| Formula | Symmetry | System | Method | Remark | Surface energy [J/m^2] | observed |
|---|---|---|---|---|---|---|
| CdZnSSe | R3m, No. 160 | (11-20) facet, film 8.1 angstroms in thickness | PW91 | doubtful: it includes the strain energy of another functional's geometry | 0.31 | - |
| MgZn2O3 | Immm, No. 71 | (001) facet, film 4.5 angstroms in thickness | optB88-vdW | doubtful: it includes the strain energy of another functional's geometry | 1.84 | - |
| zinc blende aluminum arsenide | F-43m, No. 216 | (110) facet, film 6.0 angstroms in thickness | PBE | doubtful: it includes the strain energy of another functional's geometry | 0.80 | - |
| Ti2TaAl3 | Pmmm, No. 47 | (110) facet, film 4.6 angstroms in thickness | MACE-MPA-0 (machine-learned potential) | - | 1.65 | - |
| AlInO3 | R3c, No. 161 | (11-20) facet, film 7.7 angstroms in thickness | PET-OMat-S (machine-learned potential) | - | 1.16 | - |
| Ni3Au2 | R-3m, No. 166 | (10-11) facet, film 4.7 angstroms in thickness | EAM (force field) | - | 1.38 | - |
| VNbO4 | P-421m | (100) surface, 9.4 Å film | RPBE | doubtful: it includes the strain energy of another functional's geometry | 0.66 | - |
| Ga3NAs2 | P3m1, No. 156 | (11-20) facet, film 5.6 angstroms in thickness | PBEsol | - | 0.48 | - |
| monoclinic aluminum niobate | C2/m, No. 12 | (001) facet, film 18.7 angstroms in thickness | PBE | - | 0.66 | - |
| RhO2 | P42/mnm | (001) surface, 9.3 Å film | PBE | - | 1.86 | - |
| WP2 | C2/m | (110) surface, 11.6 Å film | LDA | doubtful: it includes the strain energy of another functional's geometry | 1.80 | - |
| hcp iron | - | (0001) facet, film 9.6 angstroms in thickness | PET-MAD-S 1.6 (machine-learned potential) | - | 3.17 | Fe (bcc, Im-3m): mean surface energy = 2.1 J/m² |